* Mn3Cu3Te2O16 (Cm): DFT-HSE06 calculated electronic band gap 0.34 eV
* Al7BN8 (Cm): DFT-HSE06 calculated electronic band gap 5.08 eV